DFT results

compound & symmetry & case & functional & remark & result \\
\hline
disilicon dinitride oxide & Cmc2$_1$, orthorhombic & migration of the Ni interstitial, path: the lowest for long-range travel along one line, charge +1 & HSE06 & a rival form or path lies close; the supercell may bias an open shell's anisotropy; not checked against measurements & minimum eigenvalue of ΔP$_{ij}$ = P$_{ij}$(saddle) − ⟨P$_{ij}$(ground state)⟩, averaged over orientations, P being the elastic dipole tensor (positive for expansion) 1.0 eV; intermediate principal value of the saddle-point elastic dipole tensor relative to the orientation-averaged ground state (positive = expansive) 2.3 eV; largest principal value of the saddle-point elastic dipole tensor relative to the orientationally averaged ground-state dipole tensor (positive for lattice expansion) 5.6 eV \\
reaction MoOCl$_4$* → MoCl$_4$* + O* on Si-terminated Mo$_3$Si(110) precovered with 5.9 CH$_3$ per nm² & - & in-plane cell area 1.35 nm² & rev-vdW-DF2 & the layer rearranges into a higher form than its reference, and a lower one may exist & length of the breaking Mo-O bond in the transition state 2.82 Å; imaginary frequency of the transition state (magnitude, rigid slab) 138 cm-1; Bader charge on the adsorbate in the transition state (net) -2.40 e; ZPVE correction to the forward barrier height -0.02 eV \\
α-cristobalite SiO$_2$(101) slab with single (Q3) silanols at a coverage of 4.9 nm⁻² & - & Ga atom (bonded to O and 2 C, and to O of the surface) of intact adsorbed GaMe2(OiPr), θ = 0.61 nm⁻² & r2SCAN+rVV10 & - & Ga-O bond distance 1.91 Å; Ga-C bond distance 1.95 Å; r(Ga_ads–O_surf) 2.14 Å; height relative to the topmost heavy atom of the surface before adsorption 1.7 Å \\
baddeleyite-type hafnia & - & S substitutional on O adjacent to an Y substitutional on Hf, charge +3, on the O site with 3 Hf at 2.04 to 2.14 Å, atom: S with 3 O at 1.64 to 2.02 Å, 3 Hf at 2.52 to 3.03 Å and 1 Y at 3.09 Å, part of the defect & r2SCAN ΔSCF & such values missed their lab check, which had only other elements & S 2p core-level binding energy shift relative to substitutional S on the O site in charge state 0 5.71 eV; initial-state component of the S 2p XPS chemical shift, referenced to sulfur substituting for oxygen in the 0 charge state 5.52 eV; final-state contribution to the S 2p core-level shift relative to S on the O site in charge state 0 0.19 eV \\
reaction Al(EtCp)* → Al* + (EtCp)* on Al-terminated NiAl(100) & - & - & harmonic transition-state theory on RPBE//rev-vdW-DF2 & the barrier may be far too high, as the path may not begin at the reactant's lowest pose & log10 k$_b$ (s⁻¹ per site, unit coverages) at 300 °C 1.7; log10 of the fraction of gas-phase collisions with the surface that lead to reaction at 300 °C 0.0 \\
4H-silicon carbide & P6$_3$mc, hexagonal & Te substitutional on C, 4H polytype, quasicubic carbon site, +2 charge state & HSE06 (partly with r2SCAN force constants) + T-matrix & not checked against measurements; the defect's scattering is probably a little low; a charged defect's resonance can depend on the cell's size; from a small supercell, whose images affect the defect strongly & frequency of the lowest phonon-scattering resonance, sharp or broad, determined from scattering phase shifts 3.6 THz \\
solid Sc(C13H28N3)3 (C13H28N3 has SMILES CC(C)N=C([N-]C(C)C)N(C(C)C)C(C)C) & - & molecular crystal, space group P21/c, 4 formula units per primitive cell, hypothetical packing copied from the Ce analogue & rev-vdW-DF2 & this method missed its lab check on differences between like compounds; this functional's sublimation energies depend on the pseudopotentials & static sublimation energy without vibrational contributions 178.0 kJ/mol; ΔH$_{subl}$ at 298 K (est., static energy less 2RT) 173.1 kJ/mol; negative of the intermolecular lattice energy 186.1 kJ/mol; molecular relaxation energy (gas-phase minimum minus isolated molecule at its crystal geometry) -8.1 kJ/mol \\
interstitially incorporated O close to where the SiO$_2$ film meets the 4H-SiC(11$\bar{2}$0) substrate & - & 1.7 Å into the 4H-SiC from interface 2, bonded to 3 Si at charge +2, bonded to 1 C + 1 Si at charge -2 & r2SCAN & one site in one model; a metastable level in HSE06; includes a wider rearrangement of the stack; the defect moves or rebonds away from this site; not converged with the cell's size; the same calculation in HSE06 missed its lab check & defect level (+2/+1) above E$_V$ of 4H-SiC 1.08 eV \\
amorphous oxide with a metal composition of In:Ga:Zn = 2:3:1 & - & In atom (neighbours O at 2.07, 2.12, 2.20 and 2.23 Å; H at 1.78 Å; nearest metal Ga at 3.02 Å; 1.78 Å from the defect) at an O vacancy with one H 2.6 Å away (charge -1; as H on metal; the missing O was bonded to 3 In; the metals nearest to the vacant site are In at 1.5 Å, In at 2.0 Å, In at 2.3 Å, Ga at 3.1 Å and Zn at 3.2 Å) & r2SCAN & not checked against measurements; a learned potential made the glass; metals trap two of the electrons, and in HSE06 such forms are almost never as stable as charge +1; without the cell's charged background, about 0.2 eV higher per unit of positive charge; with the core hole its sign may differ & In 1s XPS binding energy shift (initial-state approximation) referenced to the mean of all In sites in the defect-free film -0.24 eV; initial-state chemical shift of the In 1s XPS binding energy from the same atom's defect-free value 0.12 eV \\
isolated Fe atom on a single MoTe$_2$ layer & - & not reacted with the substrate & HSE06+D3(BJ)//r2SCAN+rVV10 & the same calculation in r2SCAN+rVV10 missed its lab check; an atom lies within the surface & E$_b$ = E$_{slab}$ + E$_{atom}$ − E$_{slab}$+atom 2.64 eV \\
reaction NiCp(NO)* → Ni(Cp)* + NO* on Si-terminated NiSi2(111) precovered with 7.8 Cl per nm² & - & in-plane cell area 1.15 nm² & r2SCAN+rVV10//rev-vdW-DF2 & the same calculation in rev-vdW-DF2 missed its lab check on clean surfaces' barriers; the surface itself rearranges; the layer rearranges into a higher form than its reference, and a lower one may exist; only an estimate, as no saddle converged; it binds differently on the clean surface & transition-state energy relative to that on the clean surface, both referenced to the gas phase 1.81 eV \\
gas-phase dissociative ionization e⁻ + SeCl(SMe) → SeCl + SMe⁺ (rearranged) + 2 e⁻ & - & - & PBE0-D3(BJ)//ωB97X-D3(BJ) & not checked against measurements & reaction threshold energy from thermochemistry at 0 K 10.48 eV \\
amorphous oxide with a metal composition of In:Ga:Zn = 10:1:1 & - & In atom (neighbours O at 2.09, 2.17, 2.19 and 2.22 Å; H at 1.74 Å; nearest metal In at 3.27 Å; 1.74 Å from the defect) at interstitial H (charge -1; as H on metal; nearest metals In at 1.7 Å, In at 2.0 Å, In at 3.1 Å, In at 3.5 Å and Ga at 3.7 Å) & r2SCAN ΔSCF & not checked against measurements; a learned potential made the glass; usually not the lowest form at this charge; without the cell's charged background, about 0.2 eV higher per unit of positive charge & In 3d chemical shift in binding energy, referenced to the average of all In sites in the defect-free film -0.05 eV \\
wurtzite aluminum nitride & - & vanadium substitutional on Al, charge +1, spin 1/2, about Cs symmetry, nucleus: Al with 4 N at 1.87 to 1.92 Å, 3.14 Å from the atom with the most spin, mean of 2 alike & DD-PBE0 on HSE06 geometries & sensitive to the k-mesh & ²⁷Al nuclear quadrupole coupling constant (NQCC) 4.21 MHz; spin-up minus spin-down electron count in the atom's Voronoi cell 0.003 electrons \\
the aqueous cleavage of the Si-Ge bond of Si(GeH3)(OH)2-GeH3 (a cluster model of SiGe) by HF2⁻ & - & 1 further explicit water, etchant at 1 mol/L, associative path & LC-ωPBE-D3(BJ)/SMD//B3LYP-D4 & this method missed its lab check; with so few waters the barrier may be far off; ωB97M-V's barriers for Ge and SiGe are far above those from measured etch rates & Gibbs energy of activation at 25 °C taken as the largest increase from the reactants or any preceding minimum 64.2 kJ/mol; log10 k (Eyring, per bond, k in s⁻¹, 25 °C, 1 M etchant) 1.5 \\
antipolar orthorhombic (Pbca) HfO2 with Be on 3.12% of the cation sites and compensating vacancies on 1.56% of the O sites & - & clamped to the polar phase's (001) plane at -2% biaxial strain, in its own lowest orientation, one quasi-random Hf31BeO63 cell & r2SCAN+rVV10 & - & average effective coordination number of Be 3.0; mean interatomic distance from Be to its bonded neighbors 1.582 Å; average effective coordination number of Hf 6.7; mean interatomic distance from Hf to its bonded neighbors 2.130 Å; average effective coordination number of O 3.3; mean interatomic distance from O to its bonded neighbors 2.105 Å \\
rearranged form of fluorinated α-Al2O3(1-102), with terminal F and bridging F, after replacing 0.8 O per nm² by 2 F each & - & removal of one surface atom as AlF3(g), 1.22 nm² cell & r2SCAN+rVV10 & not checked against measurements; a rebuilt layer, which a real surface needn't reach; an upper bound & energy of removal at the most favourable site found, using surface ligands where any are needed 3.22 eV \\
PtAl2 & Fm-3m & free-standing 2.92 nm thick (110) film, 14 atomic layers & r2SCAN & - & optimized spacing between layers 1 and 2, counted from the top surface 1.989 Å; optimized spacing between layers 2 and 3, counted from the top surface 2.082 Å; optimized spacing between layers 3 and 4, counted from the top surface 2.086 Å \\
hafnium orthosilicate & I4$_1$/amd, tetragonal & B substitutional on Si adjacent to an Y substitutional on Hf, minimum-energy configuration at every charge state & DD-r2SCAN & not checked against measurements & relaxation volume for q = -1, E$_F$ at the VBM 2.7 Å³; ΔV$_{rel}$ (q = -1, E$_F$ = E$_C$) -1.2 Å³ \\
aqueous cleavage of the Si-O bond of SiF-O at a corner of the cube Si8O12, whose other corners bear H (a cluster model of SiO2) by F⁻ & - & 3 extra explicit H2O, [etchant] = 1 M, associative pathway & ωB97M-V/C-PCM//B3LYP-D4 & this method missed its lab check & Gibbs energy of activation at 25 °C taken as the largest increase from the reactants or any preceding minimum 64.0 kJ/mol; log10 k (Eyring, per bond, k in s⁻¹, 25 °C, 1 M etchant) 1.6 \\
bare monoclinic ZrO$_2$(001) substrate & - & ordered monolayer of the amine C8H19N (R-NH2 → RNH2*, R = octyl), packing density 2.48 molecules/nm², 2 per supercell & rev-vdW-DF2 & this kind of calculation missed its lab check; such changes were mostly too negative; the surface may rebuild to a lower form; includes a rearrangement of the surface & work function shift ΔΦ on coating (vacuum-level step, excluding band bending) -1.59 eV \\
wurtzite gallium(III) nitride & P6$_3$mc, hexagonal & In substitutional on Ga adjacent to a Mn substitutional on Ga, charge +1, spin 3/2, about C1 symmetry, nucleus: Ga with 4 N at 1.93 to 2.01 Å, 3.18 Å from the atom with the most spin & HSE06 & - & e²qQ/h for ⁶⁹Ga 17.7 MHz; η$_Q$ 0.34; spin-up minus spin-down electron count in the atom's Voronoi cell 0.007 electrons; local s-channel spin population (PAW-sphere projection) 0.003 electrons; p contribution to the site's PAW-sphere spin magnetisation 0.005 electrons \\
sublimation 1/2 Al2(C7H17N2O)2(Me)4(s) → AlC9H23N2O(g) (C7H17N2O has SMILES CN(C)CC([O-])CN(C)C) & - & molecular crystal, sp. gr. P$\bar{1}$, primitive cell with 1 formula unit, packing borrowed from the In analogue (hypothetical), fully ordered model of a disordered crystal & PBE0-D4//rev-vdW-DF2 & the same calculation in rev-vdW-DF2 missed its lab check on differences between like compounds & sublimation enthalpy ΔH$_{sub}$ at 298 K 113.0 kJ/mol \\
amorphous oxide of Ga and Zn in the atomic ratio 1:5 & - & O atom (bonded to 1 Ga and 3 Zn; 3.67 Å from the defect) at an O vacancy (charge 0; the missing O was bonded to 1 Ga and 2 Zn; nearest metals Ga at 1.5 Å, Zn at 1.5 Å, Zn at 1.8 Å, Ga at 3.1 Å and Zn at 3.2 Å) & HSE06 on r2SCAN geometries & such values missed their lab check; a learned potential made the glass; the sign means little, as η is near 1 & ¹⁷O C_Q 2.81 MHz \\
adsorbate-free Mo(110) & - & band of the symmetric Ru-C stretch of CH bonded to two C and Ru (mixed with the symmetric Mo-Ru stretch of Ru bonded to five C and four Mo; one mode per cell) at the reacting site after the step RuCp2 → Ru(C5H5)* + C5H5*, in-plane cell area of 1.1 nm² & PBEsol & the product may have lower forms & average length of the stretching bonds 2.283 Å \\
gaseous W(NHSi(OSiH3)3)Cl4 & - & - & ωB97M-V//ωB97X-D3(BJ) & - & ground-state spin multiplicity 2 \\
adsorbate-free Ti(0001) & - & Co atom (in C6H5CoO; bonded to 6 C, and to 3 Ti of the surface) of the adsorbed product of the step CoCp(CO)2 → Co(C5H5)(CO)* + CO*, θ = 0.84 nm⁻² & r2SCAN ΔSCF on r2SCAN+rVV10 geometries & not checked against measurements; the product may have lower forms; less sure for a transition metal in a compound & core-level Co 2p3/2 binding-energy shift (relative to Co bonded to 7 C in gaseous CoCp(CO)2, after adding the adsorbate-free surface's work function) -3.29 eV; initial-state part of the Co 2p3/2 shift (relative to Co bonded to 7 C in gaseous CoCp(CO)2, after adding the adsorbate-free surface's work function) -0.07 eV; final-state (screening) part of the Co 2p3/2 shift (relative to Co bonded to 7 C in gaseous CoCp(CO)2, after adding the adsorbate-free surface's work function) -3.22 eV \\
amorphous oxide with a metal composition of In:Ga:Zn = 1:4:1 & - & Zn atom (bonded to 4 O; 3.71 Å from the defect) at interstitial H (charge -1; as H on metal; nearest metals Ga at 1.6 Å, Ga at 1.6 Å, Ga at 2.5 Å, Ga at 3.1 Å and Ga at 3.3 Å) & r2SCAN & such values missed their lab check; a learned potential made the glass; usually not the lowest form at this charge; includes a lasting rearrangement of the glass & QCC C_Q for Zn-67 -24.0 MHz; asymmetry parameter η of the electric field gradient tensor 0.51 \\
gaseous Fe(CO)4(NMe3) & - & name: tetracarbonyl(trimethylamine)iron & PBE0-D3(BJ)//ωB97X-D3(BJ) & not checked against measurements & VDE of the anionic complex of weakly interacting fragments 2.96 eV \\
third intermediate, aqueous hydrolysis of Si-O in Si(OH)$_2$F-OSi(OH)$_3$ (cluster model of SiO$_2$) & - & 2 further explicit waters, in pure water, associative path; at this point: adduct & B3LYP-D4/C-PCM & - & interatomic distance r(Si-O) for the bond to the departing group 1.916 Å \\
interstitial O near the a-SiO$_2$/a-InGaZnO$_4$ interface & - & 5.7 Å into the amorphous InGaZnO4 from interface 1, bonded to 1 In + 1 O + 1 Zn at charge +2, bonded to 2 Ga + 1 In + 1 Zn at charge -2, Fermi level at the VBM of amorphous InGaZnO4, against O2 molecules & r2SCAN & one site in one model; the defect moves or rebonds away from this site; not checked against measurements & defect formation energy in charge state 0 1.12 eV; defect formation energy in charge state -1 2.40 eV \\
wurtzite ZnO(10$\bar{1}$0) bearing 11.9 F per nm² after fluorination & - & surface Zn atom (bonded to O and 2 F, and to 2 F of the adsorbate; 2.7 Å below the adsorbate-free surface's top heavy atom) beside reacted WF6 (split into F5W (on O and Zn) and F (on Zn)), θ = 0.75 nm⁻² & r2SCAN on r2SCAN+rVV10 geometries & the surface is metastable, as it has a lower form; other products may be lower & atoms-in-molecules (AIM) charge on Zn in the ground state 1.44 e; atoms-in-molecules (AIM) charge on Zn with the core vacancy present and its charge counted 2.05 e \\